Computed values

Within r2SCAN, from the optical spectrum, Bi3IrO7 (space group No. 63) is found to have an ω_p,intra of 2.28 eV. Within r2SCAN, from the optical spectrum, rock-salt LaTe (space group Fm-3m) is found to have an ω_p,intra of 4.95 eV.